First-principles data

Calculations on Sn(OH)F [#19] with derived from HSE06, and from the study of self-trapping (r2SCAN+rVV10, with the carrier's self-interaction removed), with any spin-orbit correction yield a calculated band gap, with any spin-orbit shift, less the depth of the self-trapped hole's level of 2.09 eV.

Calculations on Cu in dilute solid solution in Ta4BC3 [#63] with r2SCAN yield a heat of solution of Cu of 2.00 eV, a heat of solution of Cu at saturation of 2.00 eV, a change of volume by one atom of Cu of 7.3 Å³ and an excess of the heat at saturation over that from the element of 0.00 eV.